DFT results

When Sr2Rh2GeSi (P4mm) is calculated with hybrid DFT (HSE06) (remark: doubtful: it includes the strain energy of another functional's geometry), the ΔHf is -0.87 eV atom⁻¹.

When C8H18N2Te4 (C2/m) is calculated with r2SCAN+D3(BJ), the ΔHf is 0.00 eV atom⁻¹.

When intermetallic ZrCo5 (Cmmm) is calculated with DFT (PBEsol), the ΔHf is -0.09 eV atom⁻¹.

When intermetallic VRh3 (P6_3/mmc) is calculated with revTPSS (remark: doubtful: it includes the strain energy of another functional's geometry), the ΔHf is -0.40 eV atom⁻¹.

When intermetallic Cr6FePd5 (Immm) is calculated with DFT (r2SCAN) (remark: doubtful: it includes the strain energy of another functional's geometry), the ΔHf is 0.33 eV atom⁻¹.

When Sr2Ca2SbBiO (I4mm) is calculated with SevenNet-0+D3(BJ) (machine-learned potential), the ΔHf is -1.68 eV atom⁻¹.

We ran DFT (PBEsol) on BeHgZnCdS4 (Cm) and found that its ΔHf is -0.63 eV atom⁻¹.

We ran DFT (r2SCAN) on Ca2GeTe4 (P2_1/m) and found that its ΔHf is -0.99 eV atom⁻¹.

We ran r2SCAN+SOC on Y3In4Al2 (C2/m) (remark: doubtful: it includes the strain energy of another functional's geometry) and found that its ΔHf is -0.55 eV atom⁻¹.

When Cs2FeH4 (cesium iron hydride) (I4/mmm) is calculated with OFR2 (remark: doubtful: it includes the strain energy of another functional's geometry), the ΔHf is 0.04 eV atom⁻¹.

When Hg2SnSiP4 (I-4) is calculated with DFT (r2SCAN), the ΔHf is -0.05 eV atom⁻¹.

When intermetallic Co3PdNi2 (P3m1) is calculated with DFT (r2SCAN) (remark: doubtful: it includes the strain energy of another functional's geometry), the ΔHf is 0.07 eV atom⁻¹.

We ran DFT-LDA on trigonal lithium metaniobate (remark: doubtful: it includes the strain energy of another functional's geometry) and found that its ΔHf is -2.93 eV atom⁻¹. Experimentally, it has a formation enthalpy of -1365.2 kJ/mol (hexagonal, 298 K).

We ran LAK on Mg4SnS2Se3 (R-3m) (remark: doubtful: it includes the strain energy of another functional's geometry) and found that its ΔHf is -1.18 eV atom⁻¹.

We ran DFT-LDA on ordered PbSe0.5Te0.5 (Pmn2_1) and found that its ΔHf is -0.42 eV atom⁻¹.

We ran hybrid DFT (HSE06) on CdZr3O (cadmium zirconium oxide) (Cmcm) and found that its ΔHf is -1.17 eV atom⁻¹.

When intermetallic WCo2Pt (I-4m2) (in the ferromagnetic phase) is calculated with OFR2 (remark: doubtful: it includes the strain energy of another functional's geometry), the ΔHf is -0.12 eV atom⁻¹.

We ran PET-MAD-S 1.6 (machine-learned potential) on Cu6Hf2TaAs6 (P-31m) and found that its ΔHf is -0.37 eV atom⁻¹.

When Pd2Se (palladium selenide) (P6_3/mmc) is calculated with r2SCAN+rVV10 (remark: doubtful: it includes the strain energy of another functional's geometry), the ΔHf is -0.19 eV atom⁻¹.

When Cu3AsS3Se (Aem2) is calculated with PET-OMat-S (machine-learned potential), the ΔHf is -0.20 eV atom⁻¹.

We ran DFT (PBEsol) on intermetallic Ni2CoSn (F-43m) and found that its ΔHf is -0.02 eV atom⁻¹.

When MoRh3Al2 (P4/mmm) is calculated with hybrid DFT (HSE06), the ΔHf is -0.95 eV atom⁻¹.

We ran r2SCAN+D3(BJ) on C6H6S6 (P2_1/c) and found that its ΔHf is 0.04 eV atom⁻¹.

We ran PET-OMat-S (machine-learned potential) on CaTlInPbCl6 (R3) and found that its ΔHf is -1.61 eV atom⁻¹.

We ran PET-OMat-S (machine-learned potential) on intermetallic YRu2Cd3 (P6/mmm) and found that its ΔHf is 0.17 eV atom⁻¹.

When Pt3CuSi6 (platinum copper silicide) (R-3m) is calculated with MACE-MPA-0 (machine-learned potential), the ΔHf is -0.35 eV atom⁻¹.

We ran rVV10 on Ca2NiO3Br (P4/nmm) and found that its ΔHf is -2.22 eV atom⁻¹.

We ran hybrid DFT (HSE06) on Tl2Cu2HfSe4 (C2/m) (remark: doubtful: it includes the strain energy of another functional's geometry) and found that its ΔHf is -0.79 eV atom⁻¹.

We ran hybrid DFT (HSE06) on BaInTe2F (P4/mmm) (remark: doubtful: it includes the strain energy of another functional's geometry) and found that its ΔHf is -1.54 eV atom⁻¹.

We ran DFT (PBEsol) on SrPdPb3 (I4mm) and found that its ΔHf is -0.39 eV atom⁻¹.

We ran DFT (r2SCAN) on intermetallic MoPt4 (R-3m) and found that its ΔHf is -0.14 eV atom⁻¹.

When LaZn2GeSb (P4/nmm) is calculated with DFT (r2SCAN), the ΔHf is -0.45 eV atom⁻¹.